Calculated properties

r2SCAN+rVV10 run on amorphous SiO2 with an areal OH density of 4.1 groups/nm², reaction O-H* + O-VOCl2* → (O)2VOCl* + HCl (later ligand exchange; following O-H* + VOCl3 → O-VOCl2* + HCl; the grafted V is bonded to one O of the surface), 1.45 nm² cell (remark: this method missed its lab check on barriers; one patch of a glass that a learned potential made) finished: ΔE‡ (from the start of the path) = 0.66 eV, E_a,rev (from adsorbed products) = 0.20 eV, overall energy barrier including desorption (largest rise from any state to a later one) = 0.73 eV
RPBE//r2SCAN+rVV10 run on Ge(100)-(2×1), with one H on each dimer atom, etch step (*Ge)2(*GeH)Ge• + SF4(g) → (*Ge)2(*GeH)GeF + SF3(g) (the dangling bond taking F from SF4), 1.28 nm² cell (remark: r2SCAN+rVV10 missed its lab check on barriers; semilocal DFT tends to lower or remove radicals' barriers) finished: E_a (from the adsorbed state) = 0.51 eV, barrier height relative to the separated reactants = 0.57 eV, E_a,rev (from adsorbed products) = 0.93 eV, overall energy barrier (largest increase from any state to a subsequent one, including desorption) = 0.57 eV